Computed values

PBE predicts that ordered Zr0.5Ti0.5O2 (P-4m2, #115) (cell parameters taken from GeTiO4) (remark: doubtful) has a mean electron effective mass of 1.12 electron masses.